Li2CdSi in Fm-3m; rVV10; density of states within about 0.2 eV of the Fermi level: 0.352 states/eV per atom; mean Fermi velocity: 7.962 10⁵ m/s; shear modulus (Hill average): 16.05 GPa; Young's modulus (Hill average): 42.61 GPa; elastic constant C11: 44.53 GPa; elastic constant C12: 39.43 GPa
BaEuIrZn6 in P3m1; HSE06 hybrid DFT; density of states within about 0.2 eV of the Fermi level: 0.413 states/eV per atom; spin polarisation near the Fermi level: 4.72 %; largest spin moment on one atom: 6.998 μB
SnTi2Te3Se3 in P3m1; rev-vdW-DF2; density of states within about 0.2 eV of the Fermi level: 0.465 states/eV per atom
La2PdCuO6 in R-3; GGA-PBEsol; density of states within about 0.2 eV of the Fermi level: 0.490 states/eV per atom
TiPdNi2Ge2 in P4mm; HSE06 hybrid DFT; density of states within about 0.2 eV of the Fermi level: 0.328 states/eV per atom; spin polarisation near the Fermi level: -3.82 %; shear modulus (Hill average): 50.65 GPa; Young's modulus (Hill average): 137.1 GPa; elastic constant C11: 214.3 GPa; elastic constant C12: 117.2 GPa
Na2TiN2 in P-3m1; HSE06 hybrid DFT; density of states within about 0.2 eV of the Fermi level: 0.151 states/eV per atom
PtAuO2 in P2/m, -1% uniaxial strain along [001]; HSE06 hybrid DFT; density of states within about 0.2 eV of the Fermi level: 0.085 states/eV per atom
CsHgBr3 in Pm-3m; optB86b-vdW; density of states within about 0.2 eV of the Fermi level: 0.186 states/eV per atom
Fe5Sn in Cmmm, on the lattice of Fe5Ge; GGA-PBEsol (remark: doubtful: it relaxed to a cell whose proportions differ from the given one's by over 8%); density of states within about 0.2 eV of the Fermi level: 0.869 states/eV per atom; spin polarisation near the Fermi level: 1.12 %; largest spin moment on one atom: 2.189 μB
Cu4LiAl in C2/m, -1% uniaxial strain along [001]; vdW-DF2; density of states within about 0.2 eV of the Fermi level: 0.299 states/eV per atom; energy relative to the unstrained cell: 0.347 meV/atom; uniaxial stress, positive in tension: -0.727 GPa
Ti4MoSi3 in Cmmm; rMS-RPBEl; density of states within about 0.2 eV of the Fermi level: 0.843 states/eV per atom
NiAs-type scandium monotelluride in P6_3/mmc; GGA-PBEsol; density of states within about 0.2 eV of the Fermi level: 0.791 states/eV per atom; mean Fermi velocity: 3.137 10⁵ m/s; shear modulus (Hill average): 36.29 GPa; Young's modulus (Hill average): 93.03 GPa; elastic constant C11: 98.80 GPa; elastic constant C12: 39.47 GPa
MgPd4Pt4 in I4/mmm, on the lattice of MgPd4Au4; vdW-DF2; density of states within about 0.2 eV of the Fermi level: 1.285 states/eV per atom
Ba2Na3Se2Te2 in I4/mmm; r2SCAN meta-GGA; density of states within about 0.2 eV of the Fermi level: 0.647 states/eV per atom
Y2Ag2In3 in C2/m; DFT-LDA; density of states within about 0.2 eV of the Fermi level: 0.491 states/eV per atom
Si2C3 in Imma, +0.8% biaxial strain in the (010) plane; HSE06+D3(BJ) (remark: doubtful: the k-mesh, or the interpolation on it, may be too coarse); density of states within about 0.2 eV of the Fermi level: 0.184 states/eV per atom
WTaTe4 in Cmm2; HSE06 hybrid DFT; density of states within about 0.2 eV of the Fermi level: 0.313 states/eV per atom
IrRuZnGa in F-43m, +2% biaxial strain in the (110) plane; OFR2; density of states within about 0.2 eV of the Fermi level: 0.960 states/eV per atom; mean Fermi velocity: 4.223 10⁵ m/s
Ba4O3 in R-3m; r2SCAN meta-GGA; density of states within about 0.2 eV of the Fermi level: 0.363 states/eV per atom
LuAlSi2 in P-3m1; DFT-LDA; density of states within about 0.2 eV of the Fermi level: 0.271 states/eV per atom
Ti3V2N4 in C2/m; SOGGA; density of states within about 0.2 eV of the Fermi level: 0.315 states/eV per atom
ZrV2N in Cmmm; r2SCAN meta-GGA; density of states within about 0.2 eV of the Fermi level: 0.972 states/eV per atom; mean Fermi velocity: 2.104 10⁵ m/s
Cs2LaRuO6 in Fm-3m; WC; density of states within about 0.2 eV of the Fermi level: 0.541 states/eV per atom
CoNi2Pd2 in I4/mmm; GGA-PBEsol; density of states within about 0.2 eV of the Fermi level: 1.268 states/eV per atom; spin polarisation near the Fermi level: -61.68 %; largest spin moment on one atom: 1.794 μB